{"compound": "α-cristobalite SiO2(101) with 4.9 single silanols per nm²", "system": "band of the O-H stretch of OH bonded to Hf and Si (one mode per cell) at the reacting site before the step Hf-O-H* + SiH3(NiPr2) → Hf-O-SiH3* + HNiPr2 (earlier: HfCl4 binds at O-H and loses Cl as HCl, then H2O replaces the grafted group's Cl with OH, releasing HCl (three times)), 1.6 nm² cell", "method": "rev-vdW-DF2", "remark": "such values missed their lab check in r2SCAN+rVV10", "harmonic wavenumber [cm-1]": 3574}
{"compound": "beta-N₄Si₃", "space_group": "P6₃/m, hexagonal", "system": "(Si_N + Hf_Si) complex, charge +3, Cs symmetry, local vibrational mode: the 3rd highest of 3 found about its light atoms, mostly of atoms other than the defect's Si, in a phonon gap", "method": "RPBE at r2SCAN's lattice", "remark": "its lab check passed, but had no case like this; further local modes may be missing; may lie within the host's longitudinal optical band", "harmonic wavenumber [cm-1]": 762}
{"compound": "Si (001) (2×1 phase, H-capped elsewhere)", "system": "band of the Si-C stretch of CH bonded to C and Si (mixed with the motion of the slab's own bonds; 2 modes per cell) at the reacting site after the step C2H2(g) → C2H2* (at the two atoms of one dimer (bare Si and bare Si)), supercell cross-section 2.4 nm²", "method": "GGA-PBEsol", "remark": "the product may have lower forms", "harmonic wavenumber (intensity-weighted mean) [cm-1]": 694}
{"compound": "hydroxylated α-Al₂O₃(0001) (15.3 bridging OH/nm²)", "system": "band of the O-H stretch of OH bonded to two Al (the lower in wavenumber of 2 such; one mode per cell) at the reacting site before the step O-H* + SiCl4 → O-SiCl3* + HCl, supercell cross-section 1.4 nm²", "method": "r2SCAN+rVV10", "remark": "such values missed their lab check in r2SCAN+rVV10", "harmonic wavenumber [cm-1]": 3806, "anharmonic wavenumber (Morse estimate) [cm-1]": 3619, "harmonic wavenumber with D in place of H [cm-1]": 2769}
{"compound": "hydroxylated monoclinic HfO2(-111), with 2.3 terminal OH and 2.3 bridging OH per nm²", "system": "band of the Hf-O stretch of OH bonded to two Hf (mixed with the skeletal bend at Hf bonded to three Cl and three O; one mode per cell) at the reacting site before the step O-HfCl3* + H2O → O-HfCl2(OH)* + HCl (earlier: HfCl4 binds at O-H and loses Cl as HCl), 1.3 nm² cell", "method": "GGA-PBEsol", "remark": "such values missed their lab check in r2SCAN+rVV10; less sure, as it couples to atoms that were held", "harmonic wavenumber [cm-1]": 425}
{"compound": "4H-SiC(0001):OH (1 OH per top Si)", "system": "band of the torsion of CH3 bonded to Si (2 modes per cell) at the reacting site after the step O-H* + SiMe3(NMe2) → O-SiMe3* + HNMe2, supercell cross-section 1.0 nm²", "method": "GGA-PBEsol", "remark": "an idealized termination; the product may have lower forms; less sure, as it couples to atoms that were held", "harmonic wavenumber (intensity-weighted mean) [cm-1]": 273}
{"compound": "GaN(101̄0) passivated with one OH group on every outermost Ga and one H atom on every outermost N", "system": "band of the O-H stretch of weakly hydrogen-bonded OH bonded to Ga (6 modes per cell), supercell cross-section 1.0 nm²", "method": "GGA-PBEsol", "harmonic wavenumber (intensity-weighted mean) [cm-1]": 3582}